Calculated properties

crystal & space group & case & theory & remark & result \\
\hline
tetragonal SrTiO3 & I4/mcm & Hg on Ti's site, charge -1, spin 1/2, about C1 symmetry, nucleus: Ti with 6 O at 1.86 to 2.03 Å, 3.95 Å from the atom with the most spin & HSE06 & this charge is never the stable one; some of the distortion may be the host's own & PAW-sphere p spin population of the atom 0.005 electrons; atomic d spin population ρ$_d$ (PAW sphere) 0.012 electrons \\
clean Ta(110) surface & - & reacted AlMe2(OiPr) (split into C5H12AlO (on Ta) and H (on Ta)), at a coverage of 0.81/nm² & r2SCAN on r2SCAN+rVV10 geometries & other products may be lower & Φ_(surface+adsorbate) 3.89 eV \\